subsurface interstitial C under the stepped Ru(10-15) surface, 1.0 C atoms/nm², most stable site 2.15 to 4.3 Å deep by rev-vdW-DF2 (remark: this method missed its lab check on pure metals) -> C absorption energy relative to CH$_{4}$(g) − 2 H$_{2}$(g) (negative if exothermic) 2.62 eV, E$_{rel}$ with respect to C_ads 1.60 eV
subsurface O_i at the Si-terminated hexagonal MoSi$_{2}$(10-11) surface, O areal density 1.4 nm⁻², energetically preferred site in the top 2.15 Å of the solid by r²SCAN+rVV10 on rescaled rev-vdW-DF2 geometries (remark: the same calculation in rev-vdW-DF2 missed its lab check on pure metals; a host atom moved far off its site) -> energy of absorption of oxygen with respect to gaseous H$_{2}$O minus H$_{2}$ (negative when exothermic) 1.40 eV, E$_{rel}$ with respect to O_ads 2.54 eV
subsurface interstitial Cl under the Al-terminated γ-TiAl(110) surface, indices of the four-atom cell, 1.5 Cl atoms/nm², most stable site up to 2.15 Å deep by rev-vdW-DF2 (remark: this method missed its lab check on pure metals; metastable, as a structure with a displaced host atom lies lower) -> ΔE$_{abs}$(Cl) vs. HCl(g) − ½ H$_{2}$(g) (< 0 exothermic) 2.35 eV, E$_{rel}$ with respect to Cl_ads 3.72 eV
subsurface interstitial C under the Ni-terminated δ-Ni2Si(100) surface, axes b < a < c, 1.9 C atoms/nm², most stable site 2.15 to 4.3 Å deep by BEEF-vdW on rescaled rev-vdW-DF2 geometries (remark: the same calculation in rev-vdW-DF2 missed its lab check on pure metals; the clean slab may be magnetic) -> C absorption energy relative to CH$_{4}$(g) − 2 H$_{2}$(g) (negative if exothermic) 3.85 eV
subsurface interstitial H under the TiN(100) surface, 1.4 H atoms/nm², most stable site 2.15 to 4.3 Å deep by r²SCAN+rVV10 on rescaled rev-vdW-DF2 geometries (remark: the same calculation in rev-vdW-DF2 missed its lab check on pure metals) -> absorption energy of H relative to ½ H$_{2}$(g) (negative = exothermic) 2.39 eV